Simulation summary

Task: estimate the WC result for Ti2MoWGe4Si4 (space group No. 21).
Answer: density of states within about 0.4 eV of the Fermi level 0.377 states/eV per atom